DFT results

pristine Ru(0001), reaction Ru(PhEt)(Et-chd) → Ru(PhEt)* + Et-chd* (Ru(PhEt)(Et-chd) = (1-ethyl-1,4-cyclohexadiene)(ethylbenzene)ruthenium), supercell area of 1.01 nm²
functional: optB88-vdW//r2SCAN+rVV10
remark: not checked against measurements
reaction energy (from the separated reactants to the adsorbed products): -4.24 eV